Simulation summary

HZO (HfZrO<sub>4</sub>) (space group Pc), silicon-on-hafnium substitution paired with a nitrogen-on-oxygen substitution, polar o-phase, (001) planes stacked Hf/Zr/Hf/Zr, q = +2, spin state S = 1/2, O site with a first shell of 2 Hf + 2 Zr at d<sub>avg</sub> = 2.19 Å, local symmetry ~C1 | r²SCAN on HSE06 geometries | net unpaired spin on all hafnium atoms combined: 0.00 electrons | net unpaired spin on all nitrogen atoms combined: 0.68 electrons | net unpaired spin on all oxygen atoms combined: 0.32 electrons | net unpaired spin on all silicon atoms combined: 0.00 electrons | net unpaired spin on all zirconium atoms combined: 0.00 electrons
monoclinic HfO2(010) between TiN(001) electrodes with 7.5 more O per nm², N atom (bonded to 5 Ti at 1.95 to 2.42 Å; 2.9 Å from the defect's centre; 0.3 Å into the electrode from the electrode's outer plane) at O on N's site (0.3 Å into the electrode from the electrode's outer plane) in a stack | LAK ΔSCF on r²SCAN geometries (remark: atoms' shifts narrowly missed their lab check; one small model of the interface) | N 1s core-electron binding energy (CEBE) from the Fermi level, with one-line calibration to experiment: 396.02 eV | ΔBE of N 1s (reference: mean line inside the electrode, defect absent): -0.98 eV